DFT results

According to PET-MAD-S 1.6 (machine-learned potential), Nb2GaAl3 (R-3m) (remark: without LO-TO splitting) has a highest Γ-point phonon frequency of 555 cm^-1.
Experimentally, unstrained Se (P3121) has a thermal conductivity of 0.0137 W/(cm K) (in the basal plane, 273.2 K). Experimentally, unstrained Se (gray, P3121) has a thermal conductivity of 4.52 W/(m K) (along c, 300 K). Experimentally, unstrained Se (hexagonal, P3121) has a thermal conductivity of 2 W/(m K) (300 K). According to PET-OMat-S+D3(BJ) (machine-learned potential), trigonal Se (selenium) (P3_121) (under +2.25% shear between [11-20] and [0001]) has an average lattice thermal conductivity at 300 K of 2.693 W/m-K, a 300 K lattice thermal conductivity (LTC) transverse to the c axis of 1.729 W/m-K, a lattice thermal conductivity in the c direction at 300 K of 4.620 W/m-K and an average κ_L at 300 K (isotopically pure) of 2.739 W/m-K.
At the r²SCAN level, hexagonal TiSi2C3 (P6_3mc) (ε_[0001] = +1%, uniaxial) (remark: without LO-TO splitting) shows a highest Γ-point phonon frequency of 860 cm^-1.
According to r²SCAN, orthorhombic Hf2N2Se (Immm) has a lowest zone-center optical phonon frequency (negative if imaginary) of 56.00 cm^-1, an average lattice thermal conductivity at 300 K of 12.42 W/m-K and an average κ_L at 300 K (isotopically pure) of 12.69 W/m-K.